Crystal; Symmetry; Theory; Result
Ni₂O₆SiTi; C2/c, no. 15; r²SCAN+U; "density 4.80 g/cm³; energy above competing phases 61 meV/atom"
CoMgSb₆; C2/c, no. 15; r²SCAN+rVV10; "density 6.68 g/cm³; energy above competing phases 88 meV/atom; cohesive energy 3.04 eV/atom; states at Fermi level 0.40 per eV per atom"